Simulation summary

According to PBE, ordered Cd0.5Hg0.5Se (R3m) has a compression modulus of 44 GPa.
According to Vashishta (force field), zinc-blende InP (F-43m) (-3% biaxial strain in the (001) plane) has an E_strain of 13.69 meV atom⁻¹ and a mean biaxial stress (tension positive) of -2.711 GPa.